amorphous In-Ga-Zn-O (In:Ga:Zn = 3:2:1), O atom (bonded to 3 In and 1 Ga; 1.80 Å from the defect) at interstitial H (charge +1; as a hydroxyl; nearest metals Ga at 2.5 Å, In at 2.6 Å, In at 2.7 Å, In at 2.8 Å and In at 2.8 Å) by r²SCAN (remark: such values missed their lab check; a learned potential made the glass) => ¹⁷O quadrupolar coupling constant C_Q 3.23 MHz, quadrupole asymmetry parameter η 0.71
amorphous In-Ga-Zn-O (In:Ga:Zn = 1:4:1), O atom (bonded to 2 In and 2 Ga; 2.94 Å from the defect) at an O vacancy (charge 0; the missing O was bonded to 2 Ga and 1 Zn; nearest metals Ga at 1.5 Å, Ga at 1.6 Å, Zn at 2.2 Å, Zn at 3.6 Å and Zn at 3.6 Å) by r²SCAN (remark: such values missed their lab check; a learned potential made the glass) => ¹⁷O quadrupolar coupling constant C_Q 4.83 MHz, quadrupole asymmetry parameter η 0.86
amorphous In-Ga-Zn oxide (In:Ga:Zn = 2:3:1), O atom (bonded to 1 In and 2 Ga; 3.94 Å from the defect) at an O vacancy (charge 0; the missing O was bonded to 2 In, 1 Ga and 1 Zn; nearest metals Zn at 1.4 Å, In at 1.8 Å, In at 2.3 Å, Ga at 2.7 Å and Ga at 3.8 Å) by LAK on r2SCAN geometries (remark: such values missed their lab check; a learned potential made the glass) => ¹⁷O quadrupolar coupling constant C_Q 4.92 MHz
indium gallium oxide (amorphous, 1 In per 2 Ga), O atom (bonded to 2 In and 1 Ga; 3.50 Å from the defect) at an O vacancy (charge 0; the missing O was bonded to 1 In and 2 Ga; nearest metals Ga at 1.2 Å, In at 2.2 Å, Ga at 2.6 Å, Ga at 2.8 Å and Ga at 3.5 Å) by HSE06 on r2SCAN geometries (remark: such values missed their lab check; a learned potential made the glass) => ¹⁷O quadrupolar coupling constant C_Q 4.26 MHz